Crystal; Space group; Theory; Result
SrZn2GaAl; I4mm; DFT (r2SCAN); "orbital-resolved DOS at E_F for Sr 4d (eV⁻¹ per Sr atom) 0.41; orbital-resolved DOS at E_F for Zn 3d (eV⁻¹ per Zn atom) 0.012; orbital-resolved DOS at E_F for Ga 4s (eV⁻¹ per Ga atom) 0.037; orbital-resolved DOS at E_F for Ga 4p (eV⁻¹ per Ga atom) 0.45; orbital-resolved DOS at E_F for Al 3p (eV⁻¹ per Al atom) 0.43"
URuAl; P-62m; DFT (r2SCAN); "orbital-resolved DOS at E_F for U 6d (eV⁻¹ per U atom) 0.63; orbital-resolved DOS at E_F for U 5f (eV⁻¹ per U atom) 1.46; orbital-resolved DOS at E_F for Ru 4d (eV⁻¹ per Ru atom) 0.47; orbital-resolved DOS at E_F for Al 3p (eV⁻¹ per Al atom) 0.33"
Sr2Ga7Si; P-4m2; DFT (r2SCAN); "orbital-resolved DOS at E_F for Sr 4d (eV⁻¹ per Sr atom) 0.12; orbital-resolved DOS at E_F for Ga 4s (eV⁻¹ per Ga atom) 0.040; orbital-resolved DOS at E_F for Ga 4p (eV⁻¹ per Ga atom) 0.16; orbital-resolved DOS at E_F for Si 3p (eV⁻¹ per Si atom) 0.20"
Ca2NiCu3Sn4; P-4m2; DFT (r2SCAN); "orbital-resolved DOS at E_F for Ca 3d (eV⁻¹ per Ca atom) 0.36; orbital-resolved DOS at E_F for Ni 3d (eV⁻¹ per Ni atom) 0.72; orbital-resolved DOS at E_F for Cu 3d (eV⁻¹ per Cu atom) 0.11; orbital-resolved DOS at E_F for Sn 5s (eV⁻¹ per Sn atom) 0.070; orbital-resolved DOS at E_F for Sn 5p (eV⁻¹ per Sn atom) 0.46"
Sc5GeBi2; Pnma, #62; DFT (r2SCAN); "orbital-resolved DOS at E_F for Sc 3d (eV⁻¹ per Sc atom) 1.01; orbital-resolved DOS at E_F for Ge 4s (eV⁻¹ per Ge atom) 0.006; orbital-resolved DOS at E_F for Ge 4p (eV⁻¹ per Ge atom) 0.088; orbital-resolved DOS at E_F for Bi 6s (eV⁻¹ per Bi atom) 0.004; orbital-resolved DOS at E_F for Bi 6p (eV⁻¹ per Bi atom) 0.065"
Mg2IrAu; I4/mmm; DFT (r2SCAN); "orbital-resolved DOS at E_F for Ir 5d (eV⁻¹ per Ir atom) 0.32; orbital-resolved DOS at E_F for Au 5d (eV⁻¹ per Au atom) 0.037"
Hf3Re2Zn; P4/mmm, #123; DFT (r2SCAN); "orbital-resolved DOS at E_F for Hf 5d (eV⁻¹ per Hf atom) 0.50; orbital-resolved DOS at E_F for Re 5d (eV⁻¹ per Re atom) 0.60; orbital-resolved DOS at E_F for Zn 3d (eV⁻¹ per Zn atom) 0.021"
FeCuAl2; P4/mmm, #123; DFT (r2SCAN); "orbital-resolved DOS at E_F for Fe 3d (eV⁻¹ per Fe atom) 0.46; orbital-resolved DOS at E_F for Cu 3d (eV⁻¹ per Cu atom) 0.070; orbital-resolved DOS at E_F for Al 3p (eV⁻¹ per Al atom) 0.15"
Sc3RhZn2; Cmmm, #65; DFT (r2SCAN); "orbital-resolved DOS at E_F for Sc 3d (eV⁻¹ per Sc atom) 0.75; orbital-resolved DOS at E_F for Rh 4d (eV⁻¹ per Rh atom) 0.32; orbital-resolved DOS at E_F for Zn 3d (eV⁻¹ per Zn atom) 0.015"
Y4MgAgZn2; R-3m, #166; DFT (r2SCAN); "orbital-resolved DOS at E_F for Y 4d (eV⁻¹ per Y atom) 1.04; orbital-resolved DOS at E_F for Ag 4d (eV⁻¹ per Ag atom) 0.064; orbital-resolved DOS at E_F for Zn 3d (eV⁻¹ per Zn atom) 0.014"
Tb2Nb3Ge4; Pnma, #62; DFT (r2SCAN); "orbital-resolved DOS at E_F for Tb 5d (eV⁻¹ per Tb atom) 0.24; orbital-resolved DOS at E_F for Nb 4d (eV⁻¹ per Nb atom) 0.63; orbital-resolved DOS at E_F for Ge 4s (eV⁻¹ per Ge atom) 0.005; orbital-resolved DOS at E_F for Ge 4p (eV⁻¹ per Ge atom) 0.094"
Hf2TiZn3; P4/mmm; DFT (r2SCAN); "orbital-resolved DOS at E_F for Hf 5d (eV⁻¹ per Hf atom) 0.36; orbital-resolved DOS at E_F for Ti 3d (eV⁻¹ per Ti atom) 0.53; orbital-resolved DOS at E_F for Zn 3d (eV⁻¹ per Zn atom) 0.007"
NbW2MoB4; Amm2, #38; DFT (r2SCAN); "orbital-resolved DOS at E_F for Nb 4d (eV⁻¹ per Nb atom) 0.44; orbital-resolved DOS at E_F for W 5d (eV⁻¹ per W atom) 0.55; orbital-resolved DOS at E_F for Mo 4d (eV⁻¹ per Mo atom) 0.79; orbital-resolved DOS at E_F for B 2p (eV⁻¹ per B atom) 0.074"
YTiCo11; Imm2, #44; DFT (r2SCAN); "orbital-resolved DOS at E_F for Y 4d (eV⁻¹ per Y atom) 0.49; orbital-resolved DOS at E_F for Ti 3d (eV⁻¹ per Ti atom) 0.84; orbital-resolved DOS at E_F for Co 3d (eV⁻¹ per Co atom) 0.63"
Rb6Ag2O; P63mc, #186; DFT (r2SCAN); "orbital-resolved DOS at E_F for Ag 4d (eV⁻¹ per Ag atom) 0.003; orbital-resolved DOS at E_F for O 2p (eV⁻¹ per O atom) 0.12"
LaAgAuSi2; I-4m2, #119; DFT (r2SCAN); "orbital-resolved DOS at E_F for La 5d (eV⁻¹ per La atom) 0.38; orbital-resolved DOS at E_F for La 4f (eV⁻¹ per La atom) 0.084; orbital-resolved DOS at E_F for Ag 4d (eV⁻¹ per Ag atom) 0.060; orbital-resolved DOS at E_F for Au 5d (eV⁻¹ per Au atom) 0.073; orbital-resolved DOS at E_F for Si 3p (eV⁻¹ per Si atom) 0.25"